| compound | system | method | remark | result |
|---|---|---|---|---|
| Ti(N(CH3)2)2Cl2 adsorbed on Si-terminated C54-TiSi2(111) | - | optB88-vdW//rev-vdW-DF2 | the same calculation in rev-vdW-DF2 missed its lab check on binding energies | adsorption free energy in the harmonic approximation at 200 °C and 10 Pa -0.08 eV; adsorption free energy in the harmonic approximation at 300 °C and 10 Pa 0.27 eV; adsorption free energy in the harmonic approximation at 400 °C and 10 Pa 0.61 eV |
| gallium-doped ZrO2 in the polar Pca2_1 phase, Ga on 12.5% of cation sites with compensating V_O on 3.12% of O sites | (111) thin film under +2% epitaxial strain, equal biaxial, one Zr28Ga4O62 SQS supercell, single-domain, Cartesian 1 along the longest lattice vector of the polar cell, 3 along +P with fluorite as the zero of polarization | GGA-PBEsol | not checked against measurements; the polar phase is strongly distorted | elastic constant C11 248 GPa; elastic constant C22 335 GPa; elastic constant C33 339 GPa; elastic constant C23 116 GPa; elastic constant C13 72 GPa; elastic constant C12 96 GPa |